r²SCAN+rVV10 run on Na2TlBi3 intermetallic (P-3m1, no. 164) finished: shear modulus G = 8 GPa, E-modulus = 21 GPa